First-principles data

At the DFT (r2SCAN) level, an O atom (bonded to 3 In and 1 Zn; 2.73 Å from the defect) at an O vacancy holding one H (charge +1; as H on metal; the missing O was bonded to 2 In and 1 Zn; nearest metals In at 2.0 Å, Zn at 2.1 Å, In at 2.1 Å, Zn at 2.9 Å and Ga at 3.6 Å) in amorphous oxide with a metal composition of In:Ga:Zn = 2:1:2 (remark: such values missed their lab check; a learned potential made the glass) shows a quadrupole coupling C_Q of ¹⁷O of -1.76 MHz and a field-gradient asymmetry η of 0.57.

At the r2SCAN with semicore states level, an O atom (bonded to 2 In, 1 Ga and 1 Zn at 1.89 to 2.21 Å) in amorphous In-Ga-Zn oxide (In:Ga:Zn = 3:2:1) (defect-free, quenched sample 7) (remark: such values missed their lab check; a learned potential made the glass) shows a quadrupole coupling C_Q of ¹⁷O of -1.98 MHz.

According to DFT (r2SCAN), an O atom (bonded to 1 Ga and 2 Zn; 3.01 Å from the defect) (the lower in coupling of 2 such) at an O vacancy holding one H (charge -1; as H on metal; the missing O was bonded to 1 Ga and 2 Zn; nearest metals Ga at 1.8 Å, Zn at 1.9 Å, Zn at 2.5 Å, Ga at 2.9 Å and Zn at 3.4 Å) in amorphous oxide with a metal composition of In:Ga:Zn = 1:3:6 (remark: such values missed their lab check; a learned potential made the glass; it may ionize in a larger cell; metals trap two of the electrons, and in HSE06 such forms are almost never as stable as charge +1) has a quadrupole coupling C_Q of ¹⁷O of -3.84 MHz and a field-gradient asymmetry η of 0.64.

At the HSE06 on r2SCAN geometries level, an O atom (bonded to 1 Ga and 2 Zn; 3.01 Å from the defect) at interstitial H (charge -1; as H on metal; nearest metals Ga at 1.6 Å, Zn at 2.0 Å, Ga at 3.1 Å, Zn at 3.1 Å and Zn at 3.2 Å) in amorphous gallium-zinc oxide (5:1 Ga:Zn) (remark: such values missed their lab check; a learned potential made the glass; usually not the lowest form at this charge; includes a lasting rearrangement of the glass) shows a quadrupole coupling C_Q of ¹⁷O of 5.06 MHz.

According to LAK on r2SCAN geometries, an O atom (bonded to 2 In and 2 Zn; 3.99 Å from the defect) at an O vacancy (charge +2; the missing O was bonded to 3 In and 1 Zn; nearest metals Zn at 2.1 Å, In at 2.4 Å, In at 2.5 Å, In at 2.6 Å and In at 3.1 Å) in amorphous indium-zinc oxide (5:1 In:Zn) (remark: such values missed their lab check; a learned potential made the glass) has a quadrupole coupling C_Q of ¹⁷O of 1.19 MHz.

According to LAK on r2SCAN geometries, an O atom (bonded to 1 Ga and 2 Zn at 1.82 to 1.93 Å) in amorphous gallium-zinc oxide (1:1 Ga:Zn) (defect-free, quenched sample 6) (remark: such values missed their lab check; a learned potential made the glass) has a quadrupole coupling C_Q of ¹⁷O of 4.57 MHz.

At the HSE06 on r2SCAN geometries level, an O atom (bonded to 2 In and 1 Ga; 2.41 Å from the defect) at an O vacancy (charge +2; the missing O was bonded to 3 In; nearest metals In at 2.5 Å, In at 2.6 Å, In at 2.9 Å, Ga at 3.1 Å and In at 3.2 Å) in amorphous indium-gallium oxide (3:1 In:Ga) (remark: such values missed their lab check; a learned potential made the glass; includes a lasting rearrangement of the glass) shows a quadrupole coupling C_Q of ¹⁷O of 5.32 MHz.

According to DFT (r2SCAN), an O atom (bonded to 1 Ga and 3 Zn; 3.96 Å from the defect) at interstitial H (charge -1; as a hydroxyl; nearest metals Zn at 2.5 Å, Zn at 2.5 Å, Zn at 3.3 Å, Zn at 3.4 Å and Zn at 3.6 Å) in amorphous gallium-zinc oxide (1:5 Ga:Zn) (remark: such values missed their lab check; a learned potential made the glass; it may ionize in a larger cell; metals trap two of the electrons, and in HSE06 such forms are almost never as stable as charge +1) has a quadrupole coupling C_Q of ¹⁷O of 2.83 MHz and a field-gradient asymmetry η of 0.54.

At the LAK on r2SCAN geometries level, an O atom (bonded to 2 In and 1 Ga; 2.79 Å from the defect) at an O vacancy with one H 2.6 Å away (charge -1; as H on metal; the missing O was bonded to 3 In; the metals nearest to the vacant site are In at 1.5 Å, In at 2.0 Å, In at 2.3 Å, Ga at 3.1 Å and Zn at 3.2 Å) in amorphous oxide with a metal composition of In:Ga:Zn = 2:3:1 (remark: such values missed their lab check; a learned potential made the glass; metals trap two of the electrons, and in HSE06 such forms are almost never as stable as charge +1) shows a quadrupole coupling C_Q of ¹⁷O of 4.04 MHz.

According to LAK on r2SCAN geometries, an O atom (bonded to 3 Ga at 1.86 to 1.87 Å) in amorphous Ga2O3 (defect-free, quenched sample 5) (remark: such values missed their lab check; a learned potential made the glass) has a quadrupole coupling C_Q of ¹⁷O of 5.21 MHz.

At the LAK on r2SCAN geometries level, an O atom (of a hydroxyl; neighbours In at 2.17 Å (which has 6 O), In at 2.20 Å (6 O), In at 2.27 Å (6 O); H at 0.974 Å; 0.97 Å from the defect) at an O vacancy holding two H (charge +2; as one H on metal and a hydroxyl; the missing O was bonded to 1 In and 2 Ga; nearest metals Ga at 2.0 Å, Ga at 2.1 Å, In at 2.4 Å, In at 3.0 Å and Ga at 3.7 Å) in amorphous indium-gallium oxide (2:1 In:Ga) (remark: such values missed their lab check; a learned potential made the glass) shows a quadrupole coupling C_Q of ¹⁷O of -5.97 MHz and a field-gradient asymmetry η of 0.33.

At the LAK on r2SCAN geometries level, an O atom (bonded to 4 In; 2.81 Å from the defect) at an O vacancy holding one H (charge +1; as H on metal; the missing O was bonded to 2 In and 1 Ga; nearest metals In at 1.8 Å, In at 2.2 Å, Ga at 2.8 Å, In at 3.2 Å and In at 3.6 Å) in amorphous oxide with a metal composition of In:Ga:Zn = 10:1:1 (remark: such values missed their lab check; a learned potential made the glass) shows a quadrupole coupling C_Q of ¹⁷O of 2.71 MHz.

According to HSE06 on r2SCAN geometries, an O atom (bonded to 2 In and 2 Zn; 2.90 Å from the defect) at an O vacancy with one H 2.0 Å away (charge -1; as H on metal; the missing O was bonded to 3 In and 1 Zn; the metals nearest to the vacant site are Zn at 1.5 Å, In at 2.0 Å, In at 2.3 Å, In at 2.8 Å and In at 3.0 Å) in amorphous indium-zinc oxide (1:1 In:Zn) (remark: such values missed their lab check; a learned potential made the glass; it may ionize in a larger cell; metals trap two of the electrons, and in HSE06 such forms are almost never as stable as charge +1; the sign means little, as η is near 1) has a quadrupole coupling C_Q of ¹⁷O of -3.28 MHz.

According to r2SCAN with semicore states, an O atom (bonded to 2 In and 1 Ga at 1.84 to 2.14 Å) in amorphous oxide with a metal composition of In:Ga:Zn = 1:2:1 (defect-free, quenched sample 8) (remark: such values missed their lab check; a learned potential made the glass) has a quadrupole coupling C_Q of ¹⁷O of 4.50 MHz.

According to LAK on r2SCAN geometries, an O atom (bonded to 2 Ga and 1 Zn; 3.48 Å from the defect) at interstitial H (charge -1; as a hydroxyl; nearest metals Ga at 2.3 Å, Zn at 2.4 Å, In at 3.0 Å, Ga at 3.1 Å and In at 3.1 Å) in amorphous oxide with a metal composition of In:Ga:Zn = 1:1:2 (remark: such values missed their lab check; a learned potential made the glass; it may ionize in a larger cell; metals trap two of the electrons, and in HSE06 such forms are almost never as stable as charge +1) has a quadrupole coupling C_Q of ¹⁷O of 4.32 MHz.

According to HSE06 on r2SCAN geometries, an O atom (bonded to 2 Ga and 1 Zn; 3.49 Å from the defect) at interstitial H (charge +1; as a hydroxyl; nearest metals Zn at 2.4 Å, Zn at 2.5 Å, Ga at 2.6 Å, Zn at 2.7 Å and Ga at 3.0 Å) in amorphous gallium-zinc oxide (2:1 Ga:Zn) (remark: such values missed their lab check; a learned potential made the glass; includes a lasting rearrangement of the glass) has a quadrupole coupling C_Q of ¹⁷O of 5.74 MHz.

According to LAK on r2SCAN geometries, an O atom (neighbours Zn at 1.98 Å (which has 5 O), In at 2.06 Å (5 O), In at 2.18 Å (5 O); 3.78 Å from the defect) at an O vacancy with one H 4.4 Å away (charge -1; as H on metal; the missing O was bonded to 3 In; the metals nearest to the vacant site are In at 1.5 Å, In at 2.2 Å, Ga at 2.5 Å, In at 2.7 Å and In at 3.5 Å) in amorphous oxide with a metal composition of In:Ga:Zn = 3:1:2 (remark: such values missed their lab check; a learned potential made the glass; it may ionize in a larger cell; metals trap two of the electrons, and in HSE06 such forms are almost never as stable as charge +1; includes a lasting rearrangement of the glass) has a quadrupole coupling C_Q of ¹⁷O of 4.92 MHz and a field-gradient asymmetry η of 0.49.

At the r2SCAN with semicore states level, an O atom (bonded to 1 In and 2 Ga at 1.84 to 2.11 Å) in amorphous indium-gallium oxide (1:5 In:Ga) (defect-free, quenched sample 5) (remark: such values missed their lab check; a learned potential made the glass) shows a quadrupole coupling C_Q of ¹⁷O of 4.13 MHz.

According to HSE06 on r2SCAN geometries, an O atom (bonded to 1 In and 2 Ga; to 1 In and 3 Ga without the defect; 2.04 Å from the defect) at an O vacancy holding two H (charge +2; as one H on metal and a hydroxyl; the missing O was bonded to 1 In, 1 Ga and 2 Zn; nearest metals Zn at 1.9 Å, Zn at 2.0 Å, Ga at 2.2 Å, In at 2.4 Å and Ga at 3.5 Å) in amorphous oxide with a metal composition of In:Ga:Zn = 1:4:1 (remark: such values missed their lab check; a learned potential made the glass; the structure isn't a minimum in HSE06) has a quadrupole coupling C_Q of ¹⁷O of 5.62 MHz.

According to DFT (r2SCAN), an O atom (bonded to 3 In; 3.45 Å from the defect) at an O vacancy holding two H (charge 0; as two H on metals; the missing O was bonded to 4 In; nearest metals In at 2.1 Å, In at 2.2 Å, In at 2.4 Å, In at 2.6 Å and In at 3.8 Å) in amorphous oxide with a metal composition of In:Ga:Zn = 3:1:1 (remark: such values missed their lab check; a learned potential made the glass; the structure isn't a minimum in HSE06) has a quadrupole coupling C_Q of ¹⁷O of 5.53 MHz and a field-gradient asymmetry η of 0.51.

At the HSE06 on r2SCAN geometries level, an O atom (bonded to 4 In; 2.79 Å from the defect) at an O vacancy with one H 2.6 Å away (charge -1; as H on metal; the missing O was bonded to 2 In and 2 Zn; the metals nearest to the vacant site are Zn at 1.6 Å, In at 1.9 Å, In at 2.1 Å, Zn at 2.5 Å and Zn at 3.5 Å) in amorphous oxide with a metal composition of In:Ga:Zn = 2:1:1 (remark: such values missed their lab check; a learned potential made the glass; metals trap two of the electrons, and in HSE06 such forms are almost never as stable as charge +1) shows a quadrupole coupling C_Q of ¹⁷O of 2.34 MHz.

According to LAK on r2SCAN geometries, an O atom (bonded to 1 Ga and 2 Zn; 3.74 Å from the defect) at interstitial H (charge +1; as a hydroxyl; nearest metals Zn at 2.4 Å, Zn at 2.4 Å, Zn at 2.4 Å, Ga at 2.6 Å and Zn at 2.8 Å) in amorphous Ga-Zn oxide (Ga:Zn = 1:2) (remark: such values missed their lab check; a learned potential made the glass; includes a lasting rearrangement of the glass) has a quadrupole coupling C_Q of ¹⁷O of 4.69 MHz.

According to LAK on r2SCAN geometries, an O atom (bonded to 1 In and 3 Zn at 1.90 to 2.08 Å) in amorphous indium-zinc oxide (1:5 In:Zn) (defect-free, quenched sample 6) (remark: such values missed their lab check; a learned potential made the glass) has a quadrupole coupling C_Q of ¹⁷O of -2.44 MHz.

According to LAK on r2SCAN geometries, an O atom (bonded to 1 In and 2 Ga at 1.90 to 2.13 Å) in amorphous indium-gallium oxide (1:1 In:Ga) (defect-free, quenched sample 8) (remark: such values missed their lab check; a learned potential made the glass) has a quadrupole coupling C_Q of ¹⁷O of 4.00 MHz.

At the LAK on r2SCAN geometries level, an O atom (bonded to 2 In and 2 Zn; 2.47 Å from the defect) at an O vacancy with one H 2.0 Å away (charge -1; as H on metal; the missing O was bonded to 1 In, 1 Ga and 1 Zn; the metals nearest to the vacant site are Zn at 1.6 Å, Ga at 1.7 Å, In at 2.3 Å, Zn at 3.4 Å and In at 3.4 Å) in amorphous oxide with a metal composition of In:Ga:Zn = 5:1:6 (remark: such values missed their lab check; a learned potential made the glass; it may ionize in a larger cell; metals trap two of the electrons, and in HSE06 such forms are almost never as stable as charge +1) shows a quadrupole coupling C_Q of ¹⁷O of 3.81 MHz.

According to LAK on r2SCAN geometries, an O atom (bonded to 3 In; 2.95 Å from the defect) at interstitial H (charge -1; as H on metal; nearest metals Zn at 1.6 Å, In at 1.9 Å, Zn at 2.5 Å, Ga at 3.5 Å and Ga at 3.5 Å) in amorphous InGaZnO4 (remark: such values missed their lab check; a learned potential made the glass; usually not the lowest form at this charge) has a quadrupole coupling C_Q of ¹⁷O of 5.06 MHz.

At the LAK on r2SCAN geometries level, an O atom (bonded to 2 In and 2 Ga at 1.91 to 2.17 Å) in amorphous indium-gallium oxide (1:2 In:Ga) (defect-free, quenched sample 4) (remark: such values missed their lab check; a learned potential made the glass) shows a quadrupole coupling C_Q of ¹⁷O of -1.59 MHz.

At the HSE06 on r2SCAN geometries level, an O atom (of a hydroxyl; neighbours Zn at 1.98 Å (which has 4 O), In at 2.17 Å (6 O), Zn at 2.19 Å (5 O); H at 1.013 Å; 1.01 Å from the defect) at interstitial H (charge +1; as a hydroxyl; nearest metals Zn at 2.4 Å, Zn at 2.5 Å, In at 2.5 Å, Ga at 2.7 Å and In at 2.7 Å) in amorphous oxide with a metal composition of In:Ga:Zn = 2:1:3 (remark: such values missed their lab check; a learned potential made the glass; includes a lasting rearrangement of the glass) shows a quadrupole coupling C_Q of ¹⁷O of 4.80 MHz and a field-gradient asymmetry η of 0.14.

At the LAK on r2SCAN geometries level, an O atom (bonded to 2 In and 1 Zn; 3.68 Å from the defect) at an O vacancy (charge +2; the missing O was bonded to 1 In and 3 Zn; nearest metals Zn at 1.9 Å, Zn at 2.3 Å, Zn at 2.4 Å, In at 2.5 Å and In at 3.3 Å) in amorphous In-Zn oxide (In:Zn = 2:1) (remark: such values missed their lab check; a learned potential made the glass) shows a quadrupole coupling C_Q of ¹⁷O of 4.11 MHz.

At the LAK on r2SCAN geometries level, an O atom (bonded to 1 In and 3 Zn; 2.79 Å from the defect) at an O vacancy holding two H (charge 0; as two H on metals; the missing O was bonded to 2 In and 1 Zn; nearest metals Zn at 1.8 Å, In at 1.9 Å, In at 2.4 Å, In at 3.1 Å and Zn at 3.6 Å) in amorphous indium-zinc oxide (1:2 In:Zn) (remark: such values missed their lab check; a learned potential made the glass) shows a quadrupole coupling C_Q of ¹⁷O of -2.89 MHz.

At the DFT (r2SCAN) level, an O atom (bonded to 2 In and 1 Zn; to 2 In and 2 Zn without the defect; 2.92 Å from the defect) at an O vacancy (charge 0; the missing O was bonded to 1 In, 1 Ga and 1 Zn; nearest metals Ga at 1.4 Å, Zn at 1.6 Å, In at 2.1 Å, Zn at 3.3 Å and Zn at 3.4 Å) in amorphous In-Ga-Zn oxide (In:Ga:Zn = 5:1:3) (remark: such values missed their lab check; a learned potential made the glass) shows a quadrupole coupling C_Q of ¹⁷O of 4.78 MHz and a field-gradient asymmetry η of 0.59.

At the LAK on r2SCAN geometries level, an O atom (bonded to 2 In and 2 Ga; 2.14 Å from the defect) at an O vacancy (charge +2; the missing O was bonded to 1 In, 1 Ga and 2 Zn; nearest metals Ga at 1.9 Å, Zn at 2.3 Å, Zn at 2.3 Å, In at 2.8 Å and Zn at 3.4 Å) in amorphous oxide with a metal composition of In:Ga:Zn = 1:3:2 (remark: such values missed their lab check; a learned potential made the glass) shows a quadrupole coupling C_Q of ¹⁷O of -2.38 MHz.